DFT results

Crystal & System & Method & Remark & Result \\
\hline
F-modified a-InGaZnO4 (O → 2 F, 7.7 per nm²), initially bare & recoil ejection of ZnF from the surface, kick along the outward normal to the group ZnF as a whole with ligands that it shared with its neighbours, which has 1 Zn-O, 3 Zn-F and 1 F-Ga bonds to the surface and whose Zn lies 1.01 Å below the highest atom, 1.16 nm² cell at 0 K, one trajectory after a recoil of 7.113 eV & r2SCAN molecular dynamics & may be off, as the trajectory didn't conserve energy well; a learned potential made the glass & ΔE_pot(t = 14.32 fs) 0.92 eV; ΔE_pot(t = 28.79 fs) 1.91 eV; ΔE_pot(t = 44.3 fs) 2.69 eV; ΔE_pot(t = 61.71 fs) 3.52 eV; ΔE_pot(t = 85.71 fs) 4.35 eV; ΔE_pot(t = 112.61 fs) 4.45 eV \\
Si(100)-(2×1), with one F on each dimer atom & one impact of a neutral 25 eV Cl atom, incident along the normal, aimed at a point 0.1 Å from the highest Si atom, on a line that passes 0.59 Å from F 1.5 Å above the top and 0.10 Å from Si at the top, slab at 0 K, depths below the host's highest atom, negative above it & r2SCAN molecular dynamics & one trajectory, not a mean & ΔE_pot(t = 34.1 fs) 1.06 eV; ΔE_pot(t = 44.4 fs) 3.24 eV; ΔE_pot(t = 140.9 fs) 16.47 eV; ΔE_pot(t = 251.8 fs) 10.41 eV; ΔE_pot(t = 338 fs) 9.79 eV; ΔE_pot(t = 456.8 fs) 7.78 eV \\
surface obtained by adding 14.3 H atoms per nm² to bare Mo(110) & recoil ejection of H from the surface, T = 0 K, cell area A = 0.84 nm², E_recoil = 3.303 eV, outward and ⊥ surface, outermost H bound to 3 substrate Mo atoms, single trajectory & r2SCAN molecular dynamics & - & ΔE_pot(t = 2.2 fs) 0.54 eV; ΔE_pot(t = 4.77 fs) 1.59 eV; ΔE_pot(t = 8.28 fs) 2.55 eV; ΔE_pot(t = 12.55 fs) 2.88 eV; ΔE_pot(t = 21.03 fs) 3.07 eV \\
fluorinated monoclinic HfO2(-111), with 18.3 F per nm² & one impact of a neutral 50 eV Kr atom, incident along the normal, aimed at a point 0.1 Å from the highest Hf atom, on a line that passes 0.54 Å from F 1.8 Å above the top and 0.10 Å from Hf at the top, slab at 0 K, depths below the host's highest atom, negative above it & r2SCAN molecular dynamics & one trajectory, not a mean & ΔE_pot(t = 226.6 fs) 24.25 eV; ΔE_pot(t = 433.5 fs) 17.32 eV \\
β-Si3N4 (10-10), starting from the bare surface, with 3 O in place of 2 N at 3.0 per nm² & recoil ejection of SiO from the surface, SiO (bridging ligands included) given a 20.83 eV kick normal to and out of the surface, 1 Si-N, 2 Si-O and 1 O-Si bonds to the surface, Si lying 1.04 Å below the top atom, 1.32 nm² lateral cell, 0 K, one MD run & r2SCAN molecular dynamics & - & ΔE_pot(t = 83.52 fs) 14.36 eV; ΔE_pot(t = 108.26 fs) 14.70 eV \\